Calculated properties

Bi2O3F (space group Pn-3m)
functional: r2SCAN+rVV10
formation enthalpy: -1.37 eV/atom